Within r2SCAN+rVV10, non-crystalline Al0.76Zr0.24O0.81N0.54 (remark: a learned potential made the glass) is found to have a mass density of 3.85 g/cm^3.

Within r2SCAN+rVV10, non-crystalline 68.4HfO2–31.6Al2O3 (mol%) (remark: a learned potential made the glass) is found to have a mass density of 7.002 g/cm^3, an elastic modulus of 158.380 GPa, a mean cation coordination number of 5.614, a mean nearest-neighbour bond distance of 1.989 Å and an energy of formation ΔE_f of -3.506 eV per atom.

Within r2SCAN+rVV10, non-crystalline 52ZrO2–33BaO–15HfO2 (mol%) (remark: a learned potential made the glass) is found to have a mass density of 5.85 g/cm^3.

Within r2SCAN+rVV10, non-crystalline 71.8TiO2–28.2Ta2O5 (mol%) (remark: a learned potential made the glass) is found to have a mass density of 5.901 g/cm^3, an elastic modulus of 109.265 GPa, a mean cation coordination number of 5.691, a mean nearest-neighbour bond distance of 1.955 Å and an energy of formation ΔE_f of -3.160 eV per atom.

Within a learned potential, non-crystalline 42.5La2O3–24.2Al2O3–33.3SiO2 (mol%) is found to have a mass density of 4.751 g/cm^3, an atom density of 67.713 atoms/nm³ and a mean cation coordination number of 5.633.

Within r2SCAN+rVV10, non-crystalline As50S50 (remark: a learned potential made the glass) is found to have a mass density of 3.37 g/cm^3.

non-crystalline 30.4PbO–9.9Al2O3–7Bi2O3–52.6TeO2 (mol%) was studied in r2SCAN+rVV10 (remark: a learned potential made the glass), where its mass density equals 6.33 g/cm^3.

Within r2SCAN+rVV10, non-crystalline 43.1HfO2–19.8Ta2O5–37.1SiO2 (mol%) (remark: a learned potential made the glass) is found to have a mass density of 6.420 g/cm^3, an elastic modulus of 91.815 GPa, a mean cation coordination number of 5.299, a mean nearest-neighbour bond distance of 1.933 Å and an energy of formation ΔE_f of -3.217 eV per atom.

non-crystalline 66.7Al2O3–25MgO–8.3SiO2 (mol%) was studied in r2SCAN+rVV10 (remark: a learned potential made the glass), where its mass density equals 3.07 g/cm^3.

non-crystalline 81.7SiO2–18.3Y2O3 (mol%) was studied in a learned potential, where its mass density equals 3.118 g/cm^3, its atom density equals 69.883 atoms/nm³ and its mean cation coordination number equals 4.732.

Within r2SCAN+rVV10, non-crystalline 40.6Al2O3–15.6B2O3–25SiO2–18.8ZrO2 (mol%) (remark: a learned potential made the glass) is found to have a mass density of 3.164 g/cm^3, an elastic modulus of 114.802 GPa, a mean cation coordination number of 4.366, a mean nearest-neighbour bond distance of 1.776 Å and an energy of formation ΔE_f of -3.071 eV per atom.

Within r2SCAN+rVV10, non-crystalline La0.62Hf0.38O1.449N0.161 (remark: a learned potential made the glass) is found to have a mass density of 7.36 g/cm^3.

Within r2SCAN+rVV10, non-crystalline Sb13P11Te76 (remark: a learned potential made the glass) is found to have a mass density of 5.600 g/cm^3, an elastic modulus of 20.917 GPa, a mean coordination of 2.493, a mean nearest-neighbour bond distance of 2.790 Å and an energy of formation ΔE_f of 0.093 eV per atom.

Within r2SCAN+rVV10, non-crystalline 14.7Na2O–16.2K2O–18.4BaO–50.7P2O5 (mol%) (remark: a learned potential made the glass) is found to have a mass density of 2.91 g/cm^3.

Within r2SCAN+rVV10, non-crystalline 56ZnO–31.1GeO2–9.3MgO–3.6Ga2O3 (mol%) (remark: a learned potential made the glass) is found to have a mass density of 4.98 g/cm^3.

Within r2SCAN, a-Zr67W21Si12 (remark: a learned potential made the glass) is found to have a mass density of 8.342 g/cm^3, a mean coordination of 12.277, a mean nearest-neighbour bond distance of 3.083 Å and an energy of formation ΔE_f of -0.050 eV per atom.